Computed values

a-HfO2 (6.7 OH/nm²), reaction O-H* + Hf(MeCp)2Me(OMe) → O-Hf(MeCp)2Me* + MeOH (Hf(MeCp)2Me(OMe) = methoxo(methyl)bis(methylcyclopentadienyl)hafnium) at a full inhibitor layer of acetic acid (bound by AcOH + OH* → C2H3O2* + H2O; 6.7 per nm²), less one molecule per cell,, 1.19 nm² of surface per supercell / optB88-vdW//r²SCAN+rVV10 (remark: not checked against measurements; a surface atom is drawn up, over an unknown barrier; an unconfirmed saddle; one patch of a glass that a learned potential made) / TS energy relative to separated reactants 0.40 eV / activation energy from the adsorbed state 1.44 eV / transition-state destabilization by the inhibitor (positive if raised), inhibited minus uninhibited surface at their respective best sites 1.16 eV
bare Ru(0001), reaction Hf(NMe2)4 → Hf(NMe2)3* + NMe2* (Hf(NMe2)4 = tetrakis(dimethylamido)hafnium) at a full inhibitor layer of pivalic acid (bound by tBuCOOH → C5H9O2* + ½ H2; 3.8 per nm²), less one molecule per cell,, 1.57 nm² cell / rev-vdW-DF2//r²SCAN+rVV10 (remark: not checked against measurements; from a constrained structure, not a true saddle; the inhibitors move aside, over an unknown barrier) / TS energy relative to separated reactants 3.06 eV / activation energy from the adsorbed state 3.90 eV / transition-state destabilization by the inhibitor (positive if raised), inhibited minus uninhibited surface at their respective best sites 5.62 eV
amorphous-phase SiO2, reaction Si-O + HBr → Si-Br + H-O of one molecule with one Si-O bond, mean of representative bonds, n = 3 / PBE0-D3(BJ) on r²SCAN+rVV10 geometries (remark: barely checked against measurements; a learned potential made the glass; probably about 0.2 eV too low, to judge by coupled cluster on molecules; at some sites the attacked bond doesn't fully break) / reaction barrier measured from the free molecule and the empty glass 1.64 eV / reaction barrier measured from the molecule's most stable state beside the bond 1.68 eV
bare tungsten(110), reaction [I]* + Hf(NMe2)4 → NMe2* + [I]Hf(NMe2)3 (Hf(NMe2)4 = tetrakis(dimethylamido)hafnium) at a full inhibitor layer of iodoethane (bound by EtI → C2H4* + I* + ½ H2; 2.7 per nm²), less one molecule per cell,, 1.48 nm² of surface per supercell / r²SCAN+rVV10 (remark: not checked against measurements; from a constrained structure, not a true saddle; the reference layer relaxed to a lower form) / TS energy relative to separated reactants -0.20 eV / activation energy from the adsorbed state 0.86 eV
bare copper(111), reaction Hf(NMe2)4 → C8H23HfN4* + H* (by C-H scission; Hf(NMe2)4 = tetrakis(dimethylamido)hafnium) at a full inhibitor layer of methanethiol (bound by MeSH → CH3S* + ½ H2; 6.1 per nm²), less one molecule per cell,, 1.48 nm² of surface per supercell / optB88-vdW//r²SCAN+rVV10 (remark: not checked against measurements; the inhibitors move aside, over an unknown barrier) / TS energy relative to separated reactants 0.02 eV / activation energy from the adsorbed state 0.66 eV
a-TiO2 (4.1 OH/nm²), reaction O-H* + MoCl5 → O-MoCl4* + HCl at a full inhibitor layer of butanethiol (bound by BuSH + OH* → C4H9S* + H2O; 2.7 per nm²), 1.46 nm² of surface per supercell / rev-vdW-DF2//r²SCAN+rVV10 (remark: not checked against measurements; a lower path may exist; an unconfirmed saddle; one patch of a glass that a learned potential made) / TS energy relative to separated reactants -0.07 eV / activation energy from the adsorbed state 1.38 eV / transition-state destabilization by the inhibitor (positive if raised), inhibited minus uninhibited surface at their respective best sites 0.64 eV
amorphous Si3N4 with 4.3 NH2 and 4.3 NH per nm², reaction [C4H7O2]* + HfCp(NMe2)3 → NMe2* + [C4H7O2]Hf(C5H5)(NMe2)2 (HfCp(NMe2)3 = (cyclopentadienyl)tris(dimethylamido)hafnium) at a full inhibitor layer of butanoic acid (bound by nPrCOOH + NH2* → C4H7O2* + NH3; 4.3 per nm²), 1.16 nm² cell / rev-vdW-DF2//r²SCAN+rVV10 (remark: not checked against measurements; from a constrained structure, not a true saddle; its edge-sharing tetrahedra may be unusually reactive; one patch of a glass that a learned potential made; the slab has a lower form) / TS energy relative to separated reactants 6.11 eV / activation energy from the adsorbed state 6.88 eV
amorphous Al2O3 with 7.2 OH per nm², carrying the product of O-H* + Mo(NMe2)4 → O-Mo(NMe2)3* + HNMe2, reaction Mo(NMe2)3* + H2 → MoH(NMe2)2* + HNMe2, 1.11 nm² cell / r²SCAN+rVV10 (remark: not checked against measurements; a spin crossing wasn't calculated; a structure isn't fully relaxed; one patch of a glass that a learned potential made; the path was followed in a higher electronic state; the precursor's own reaction is doubtful; the slab has a lower form) / TS energy relative to separated reactants 0.54 eV / largest barrier from a minimum on the path itself 0.71 eV
clean TiN(100), reaction Mo(PhEt)2 → C16H19Mo* + H* (by C-H scission, on the surface's metal atoms; Mo(PhEt)2 = bis(ethylbenzene)molybdenum) at a full inhibitor layer of 3-hexyne (bound by hexyne → C6H9* + ½ H2; 2.8 per nm²), less one molecule per cell,, 1.78 nm² of surface per supercell / r²SCAN+rVV10 (remark: not checked against measurements; a structure isn't fully relaxed; an unconfirmed saddle) / TS energy relative to separated reactants 0.40 eV / transition-state destabilization by the inhibitor (positive if raised), inhibited minus uninhibited surface at their respective best sites 0.47 eV
bare Mo(110), reaction Ru(tmm)(CO)3 → C7H5O3Ru* + H* (by C-H scission; Ru(tmm)(CO)3 = tricarbonyl(trimethylenemethane)ruthenium) at a full inhibitor layer of 3-hexyne (bound by hexyne → C6H9* + ½ H2; 3.3 per nm²), 1.54 nm² cell / optB88-vdW//r²SCAN+rVV10 (remark: not checked against measurements) / TS energy relative to separated reactants 2.09 eV / activation energy from the adsorbed state 2.71 eV / transition-state destabilization by the inhibitor (positive if raised), inhibited minus uninhibited surface at their respective best sites 6.38 eV / E(adsorbed products) − E(separated reactants) 0.69 eV
Cu2O(100) with 5.6 bridging OH per 100 Å² (model for the native oxide on copper), reaction [C4H9O3P]H* + Hf(NMe2)4 → [C4H9O3P]Hf(NMe2)3* + HNMe2 (Hf(NMe2)4 = tetrakis(dimethylamido)hafnium) at a full inhibitor layer of butylphosphonic acid (bound by BuPO3H2 + OH* → PC4H10O3* + H2O; 5.6 per nm²), less one molecule per cell,, 1.43 nm² of surface per supercell / r²SCAN+rVV10 (remark: not checked against measurements; a higher saddle may lie on the way; a surface atom is drawn up, over an unknown barrier; includes a rearrangement of the surface; the reference layer relaxed to a lower form; the top may be a constrained point on the way into the layer) / TS energy relative to separated reactants 1.80 eV
H12Si108 model of a-Si:H with 10% H, reaction Si-H + H2 → Si-H + H2 of one molecule with one Si-H bond, at one 1.49 Å bond picked for a low transition state, with the attacked Si bonded to 2 H and 2 Si, and the leaving H to 1 Si / r²SCAN on r²SCAN+rVV10 geometries (remark: barely checked against measurements; a learned potential made the glass; other bonds change too; some cells of the glass have a lower form; probably about 0.2 eV too low, to judge by coupled cluster on molecules; the highest of 2 saddles; a higher saddle may lie on the way) / reaction barrier measured from the free molecule and the empty glass 2.00 eV
amorphous WO3 with 4.1 OH per nm² (a model of tungsten's native oxide), reaction O-H* + Hf(NMe2)4 → O-Hf(NMe2)3* + HNMe2 (Hf(NMe2)4 = tetrakis(dimethylamido)hafnium) at a full inhibitor layer of (dimethylamino)trimethylsilane (bound by SiMe3(NMe2) + H* → SiC3H9* + C2H7N; 2.7 per nm²), less one molecule per cell,, 1.46 nm² cell / HSE06-D3(BJ)//r²SCAN+rVV10 (remark: not checked against measurements; its electronic state is in doubt; may be too low, as electrons probably enter the slab's coarsely sampled conduction band; one patch of a glass that a learned potential made; the top may be a constrained point on the way into the layer) / TS energy relative to separated reactants 0.68 eV / transition-state destabilization by the inhibitor (positive if raised), inhibited minus uninhibited surface at their respective best sites 1.93 eV
a-Ta2O5 (4.7 OH/nm²), reaction [C2H3O2]* + MoO2Cl2 → Cl* + [C2H3O2]MoO2Cl* at a full inhibitor layer of acetic acid (bound by AcOH + OH* → C2H3O2* + H2O; 3.9 per nm²), 1.27 nm² of surface per supercell / r²SCAN+rVV10 (remark: not checked against measurements; a lower path may exist; one patch of a glass that a learned potential made; the reference layer relaxed to a lower form; the slab has a lower form; the top may be a constrained point on the way into the layer) / TS energy relative to separated reactants -0.63 eV